rev-vdW-DF2 predicts that SiBr3Cl adsorbed on the Si-terminated HfSi(210) surface (b < c < a) has an adsorption-induced change in zero-point energy of 0.01 eV, a sum of net atomic Bader charges over the adsorbate of -0.19 e, a Δφ on adsorption at 1.07 nm² per adsorbate of -0.31 eV and an upper end of the adsorbate's harmonic vibrational spectrum of 546 cm⁻¹. rev-vdW-DF2 predicts that cyclo[CH2CH2CH2CHCH] on D0₂₃ ZrAl3(110) with Al termination has an adsorption-induced change in zero-point energy of 0 eV, a sum of net atomic Bader charges over the adsorbate of -1.35 e, a Δφ on adsorption at 1.47 nm² per adsorbate of 0.10 eV and an upper end of the adsorbate's harmonic vibrational spectrum of 2977 cm⁻¹. rev-vdW-DF2 gives PF3 adsorbed on Mo/Si-terminated tetragonal MoSi2(110) an adsorption-induced change in zero-point energy of 0.05 eV, a sum of net atomic Bader charges over the adsorbate of -0.25 e, a Δφ on adsorption at 1.25 nm² per adsorbate of 0.35 eV and an upper end of the adsorbate's harmonic vibrational spectrum of 786 cm⁻¹. rev-vdW-DF2 predicts that Ru(acac)2(CO)2 adsorbed on Ru/Si-terminated CsCl-type RuSi(110) (acac: acetylacetonate) has an adsorption-induced change in zero-point energy of -0.02 eV and a sum of net atomic Bader charges over the adsorbate of -1.15 e.